First-principles data

## YTiO3 (space group Cc)
r2SCAN+U results
formation energy: -3.55 eV per atom

## In2GeO2 (space group Cmcm)
DFT-r2SCAN results
formation energy: -1.23 eV per atom

## Ni2WO4(O2) (space group Pc)
r2SCAN+U results
formation energy: -1.52 eV per atom

## GaMoSbSe5 (space group P3)
r2SCAN+rVV10 results
formation energy: -0.54 eV per atom

## MgBeS2 (space group Pna21)
r2SCAN+rVV10 results
formation energy: -1.40 eV per atom

## Mn2IrPd2Be (space group Pm)
DFT-r2SCAN results
formation energy: -0.31 eV per atom

## YAg2ScO4 (space group Pbcn)
DFT-r2SCAN results
formation energy: -2.48 eV per atom

## K3MoN3 (space group Cmcm)
SCAN results
formation energy: -0.54 eV per atom